DFT results

Compound, Case, Method, Remark, Quadrupole coupling C_Q of ⁶⁷Zn [MHz], Field-gradient asymmetry η
amorphous oxide of Ga and Zn in the atomic ratio 1:5, "Zn atom (bonded to 4 O; 3.91 Å from the defect) at an O vacancy (charge +2; the missing O was bonded to 4 Zn; nearest metals Zn at 2.1 Å, Zn at 2.6 Å, Zn at 2.7 Å, Zn at 2.8 Å and Zn at 3.4 Å)", r2SCAN, such values missed their lab check; a learned potential made the glass, -7.8, 0.53
amorphous In-Ga-Zn-O (In:Ga:Zn = 2:1:3), "Zn atom (with a share of the trapped electrons; neighbours O at 2.02, 2.08 and 2.10 Å; nearest metal Zn at 2.43 Å; 1.63 Å from the defect) at an O vacancy (charge 0; the missing O was bonded to 1 In, 1 Ga and 2 Zn; nearest metals Zn at 1.6 Å, Zn at 1.6 Å, In at 2.0 Å, Ga at 2.3 Å and Zn at 3.3 Å)", LAK on r2SCAN geometries, such values missed their lab check; a learned potential made the glass, 22.2, 0.11
amorphous oxide of In and Zn in the atomic ratio 1:3, "Zn atom (bonded to 4 O at 1.95 to 1.99 Å), non-defective cell, melt-quench realization 6", r2SCAN, "such values missed their lab check; a learned potential made the glass; the sign means little, as η is near 1", 11.9, 0.94
amorphous oxide of In and Zn in the atomic ratio 1:2, "Zn atom (bonded to 4 O; 3.95 Å from the defect) at an O vacancy with one H 3.9 Å away (charge -1; as H on metal; the missing O was bonded to 1 In and 3 Zn; the metals nearest to the vacant site are In at 1.7 Å, Zn at 1.8 Å, In at 2.4 Å, In at 2.5 Å and Zn at 3.2 Å)", r2SCAN, "such values missed their lab check; a learned potential made the glass; it may ionize in a larger cell; metals trap two of the electrons, and in HSE06 such forms are almost never as stable as charge +1; includes a lasting rearrangement of the glass", 16.7, 0.76